DFT results

1. Li2MnBr4 (Cmmm): EV93 largest single-site spin moment (m<sub>max</sub>) 4.447 Bohr magnetons, E<sub>MCA</sub> (positive: easy axis, negative: easy plane) -0.006 meV/atom, MAE per unit volume (positive for easy-axis anisotropy) -0.045 MJ/m³, orbital part of the moment on the most strongly magnetic element 0.008 Bohr magnetons
2. CrFeIrPt (Pmm2), superlattice period 1 + 1: MS2 (remark: not the ground state) D(E) averaged from about 0.4 eV below to about 0.4 eV above E<sub>F</sub> 0.899 states/eV per atom, degree of spin polarisation around E<sub>F</sub> 14.04 %, largest single-site spin moment (m<sub>max</sub>) 3.113 Bohr magnetons
3. AgPtB (P-3m1), 4 + 4 superlattice: PET-OMat-S (machine-learned potential) formation energy from the elements 0.28 eV atom⁻¹
4. Al<sub>4</sub>N<sub>2</sub>PAs (Amm2): r2SCAN meta-GGA density 3.309 g/cm3, mean nearest-neighbor separation 2.069 Å, unit-cell parameter a 3.489 Å, length of lattice vector b 7.036 Å, lattice constant c 9.887 Å, average bond length from Al to its 2 closest atoms 1.990 Å
5. GaBiAl<sub>2</sub>O<sub>6</sub> (R3), superlattice period 1 + 1: MACE-MPA-0 (machine-learned potential) G<sub>Hill</sub> 79.60 GPa, E<sub>Hill</sub> 205.2 GPa, frequency of the highest optical mode at Γ in the computed cell 705.9 cm⁻¹, Hill-averaged Poisson ratio 0.289, polycrystalline P-wave velocity 6.307 km/s, speed of sound (shear waves, polycrystal) 3.434 km/s
6. MnCoFe<sub>2</sub> (P4/mmm), superlattice period 1 + 1: r2SCAN meta-GGA (remark: doubtful: it includes the strain energy of another functional's geometry) formation energy from the elements 0.07 eV atom⁻¹
7. KRbCu2C4 (P4/mmm), 2 + 2 superlattice: DFT (PBEsol) formation energy from the elements 0.37 eV atom⁻¹
8. TaMnO<sub>2</sub>F<sub>4</sub> (P4/mmm), superlattice period 1 + 1: DFT (PBEsol) total magnetic moment per atom 0.48 Bohr magnetons per atom
9. GaTeSiAs, sheet, two layers, turned 180°, Te over As: BEEF-vdW (remark: doubtful) ionization potential (IP) 5.60 eV
10. Hf<sub>3</sub>Nb<sub>3</sub>Si<sub>2</sub> (R32), superlattice period 1 + 1: HSE06 hybrid DFT D(E) averaged from about 0.4 eV below to about 0.4 eV above E<sub>F</sub> 0.871 states/eV per atom
11. Au4In4SnBi (P3m1), 2 + 2 superlattice: r2SCAN meta-GGA formation energy from the elements -0.05 eV atom⁻¹
12. CV2 (P-3m1): MS2 (remark: doubtful: the average over energy may be far from the value at the Fermi level itself, and can even change the other way) D(E) averaged from about 0.4 eV below to about 0.4 eV above E<sub>F</sub> 0.532 states/eV per atom
13. V5Cr (Cmmm): DFT (PBEsol) calculated band-gap energy 0.00 eV
14. VPdIr<sub>2</sub>Pt<sub>2</sub> (C2/m), superlattice period 1 + 1: OFR2 (remark: doubtful: it includes the strain energy of another functional's geometry) formation energy from the elements -0.17 eV atom⁻¹
15. TiFe<sub>4</sub>Zn (F-43m): SevenNet-l3i5 (machine-learned potential) formation energy from the elements -0.19 eV atom⁻¹
16. Mo<sub>4</sub>IrRhCo<sub>2</sub> (P4/mmm), superlattice period 1 + 1: HSE06 hybrid DFT formation energy from the elements 0.09 eV atom⁻¹
17. Nb<sub>6</sub>TlIn (Pm-3), superlattice period 1 + 1: SG4 mean atomic volume 18.3 Å³/atom
18. SrCaAg<sub>2</sub>AsP (P3m1), superlattice period 1 + 1: DFT (PBEsol) mean atomic volume 22.1 Å³/atom
19. MnRuP4 (P2/m): PBEsol+DMFT largest long-lived d-shell local moment in the paramagnetic state 1.101 Bohr magnetons, largest instantaneous d-electron local moment 2.060 Bohr magnetons, effective mass enhancement 2.298
20. ScSeF (P4/nmm): PET-MAD-S 1.6 (machine-learned potential) mean atomic volume 15.2 Å³/atom
21. Cu<sub>2</sub>As<sub>2</sub>SeS (P2<sub>1</sub>/c), superlattice period 2 + 2: HSE06 hybrid DFT (remark: doubtful: it includes the strain energy of another functional's geometry) formation energy from the elements -0.24 eV atom⁻¹
22. Ta2Mo3W3 (Pmmn), 2 + 2 superlattice: DFT (PBEsol) D(E) averaged from about 0.4 eV below to about 0.4 eV above E<sub>F</sub> 0.447 states/eV per atom
23. VCr<sub>2</sub> (I4/mmm): DFT (PBEsol) D(E) averaged from about 0.4 eV below to about 0.4 eV above E<sub>F</sub> 0.620 states/eV per atom
24. Pt<sub>2</sub>InGaSi<sub>2</sub> (P-4m2), superlattice period 1 + 1: DFT-LDA D(E) averaged from about 0.4 eV below to about 0.4 eV above E<sub>F</sub> 0.330 states/eV per atom